Simulation summary

YNiSi₂ in Cmcm, orthorhombic by r2SCAN → volume 16.1 Å³ per atom
ZnHfTa2O8 in P2 by HSE06 → volume 11.6 Å³ per atom
Ta₆Ga₂Ge₉As in C2, monoclinic by LDA → volume 15.4 Å³ per atom
NaHf2Al3C3Sb2 in P63/mmc by r2SCAN → volume 16.0 Å³ per atom
Ca₂Mg₃Au₉ in C222, orthorhombic by r2SCAN → volume 19.5 Å³ per atom
ThTe₂ in Pnma, orthorhombic by r2SCAN → volume 36.7 Å³ per atom
ordered CoSe₀.₅S₁.₅ in Pm, monoclinic by r2SCAN → volume 15.2 Å³ per atom
PdPtHg2Bi2 in P-1 by r2SCAN+rVV10 → volume 22.8 Å³ per atom
BeInAlSiN₄ in Pc, monoclinic by r2SCAN → volume 10.4 Å³ per atom
Rh₅Pd₃Sn₂ in R3̄m, rhombohedral by r2SCAN → volume 15.2 Å³ per atom
BeMoO₄ in I4̄, tetragonal by r2SCAN+rVV10 → volume 16.9 Å³ per atom
FeNi₁₂Ga₂Sb in I4/mmm, tetragonal by r2SCAN → volume 11.4 Å³ per atom